DFT results

Task: estimate the r2SCAN+rVV10 result for a Si atom (bonded to N and 3 C; one of 2 alike) of intact adsorbed SiMe3(NHSiMe3) on surface-hydroxylated m-ZrO₂(1̄11) (4.5 OH_br/nm²) (adsorbate coverage of 0.75 per nm²) (remark: a bond of the surface opens).
Answer: bond length Si-N 1.79 Å, shortest bond length Si-C 1.87 Å, longest bond length Si-C 1.88 Å and height above the adsorbate-free surface's top heavy atom 2.2 Å

Q: What does RPBE at r2SCAN's lattice give for Si on N's site in β-Si3N4 (space group P63/m) (charge +1, C3 symmetry)?
A: The bond length Si-N (at the defect) is 1.942 Å.

Q: What does r2SCAN+rVV10 give for a Si atom (bonded to 2 N and 2 C) of intact adsorbed SiMe2(NMe2)2 on bare Mo(110) surface (adsorbate coverage of 0.89 per nm²) (remark: at best metastable, as a reacted form is lower)?
A: The bond length Si-N is 1.80 Å, the shortest bond length Si-C is 1.86 Å, the longest bond length Si-C is 1.88 Å and the height above the adsorbate-free surface's top heavy atom is 3.2 Å.

Q: What does r2SCAN give for a Li–Si defect pair (LiGa–SiGa) in alpha-GaN (defect charge -1, Cs point symmetry) (remark: further local modes may be missing)?
A: The bond length Si-N (the shortest at the defect) is 1.721 Å and the net spin moment is 0 μB.

Q: What does r2SCAN+rVV10 give for a Si atom (bonded to N and 3 C) of intact adsorbed SiMe3(NMe2) on α-cristobalite-type SiO₂(101) with a surface fluorine concentration of 4.9 × 10¹⁸ atoms m⁻² (adsorbate coverage of 0.61 per nm²)?
A: The bond length Si-N is 1.85 Å, the shortest bond length Si-C is 1.86 Å, the longest bond length Si-C is 1.87 Å and the height above the adsorbate-free surface's top heavy atom is 1.9 Å.

Task: estimate the r2SCAN+rVV10 result for a surface Si atom (bonded to N and Si, and to F and Cl of the adsorbate; 0.5 Å above the adsorbate-free surface's top heavy atom) beside reacted ClF3 (split into Cl (on Si) and 3 × F (on Si)) on Si(100)-(2×1) slab with one NH₂ at the same end of every dimer in a row and one H at the opposite end (adsorbate coverage of 0.85 per nm²) (remark: other products may be lower).
Answer: bond length Si-N 1.69 Å, bond length Si-Si 2.34 Å, bond length Si-F (to the adsorbate) 1.61 Å and bond length Si-Cl (to the adsorbate) 2.06 Å

Task: estimate the r2SCAN+rVV10 result for a Si atom (in C5H16NSi2; bonded to N and 3 C) of reacted SiMe3(NHSiMe3) (split into C5H16NSi2 (on W) and CH3 (on W)) on bare W(110) (coverage 0.88 per nm²) (remark: other products may be lower).
Answer: bond length Si-N 1.78 Å, shortest bond length Si-C 1.86 Å, longest bond length Si-C 1.87 Å and height above the adsorbate-free surface's top heavy atom 3.5 Å

Task: estimate the r2SCAN+rVV10 result for a Si atom (bonded to 2 N and 2 C) of intact adsorbed SiMe2(NMe2)2 on bare Ru(0001) (coverage 0.99 per nm²).
Answer: bond length Si-N 1.80 Å, shortest bond length Si-C 1.85 Å, longest bond length Si-C 1.88 Å and height above the adsorbate-free surface's top heavy atom 3.1 Å